Simulation summary

Compound  Symmetry  Case  Theory  Remark  Result
monoclinic HfO2  P2_1/c  complex formed by a substitutional Zr impurity at the Hf site and a substitutional Ti impurity at the Hf site, charge +1, spin 1/2, about C1 symmetry, nucleus: O with 1 Ti at 1.88 Å and 2 Hf at 2.16 to 2.21 Å, 2.59 Å from the atom with the most spin  PBEsol on HSE06 geometries  -  isotropic hyperfine parameter a for ¹⁷O -8.01 MHz; A_dip(¹⁷O) (A∥ = A_iso + 2A_dip) -17.0 MHz; quadrupolar coupling constant χ of oxygen-17 -1.70 MHz; Voronoi spin population of the atom 0.111 electrons
a single Cu adatom at a B step (with a triangular microfacet) of Ni(111)  -  -  r2SCAN+rVV10  -  E(step foot) − E(terrace) -0.708 eV
diffusion of the pair of substitutional Sb and a vacancy on Si sites along the (131) twin boundary in C54 TiSi2  -  with a the shortest axis and c the longest  r²SCAN  not checked against measurements  migration activation energy E_a,m parallel to [10-1] 1.80 eV; E_a for in-plane migration perpendicular to [10-1] 2.11 eV; excess migration barrier over bulk for the easiest direction 0.91 eV; migration barrier in the easiest direction minus the bulk's, plus the segregation energy -0.45 eV
clean Rh(111) surface after uptake of 12.1 Cl atoms/nm²  -  0.75 nm² supercell  r2SCAN+rVV10  a rebuilt layer, which a real surface needn't reach; r2SCAN+rVV10's magnetism here may be an artefact  ⟨q_Bader⟩ before modification, surface Rh sites taking up 1 added Cl -0.05 e; final-state mean Bader charge of surface rhodium bonded to 1 added Cl 0.18 e; starting mean length of the surviving Rh–Rh back bonds at surface Rh to which 1 added Cl will be bonded 2.668 Å; mean Rh–Rh back-bond length after modification, intact back bonds of surface Rh bonded to 1 added Cl 2.667 Å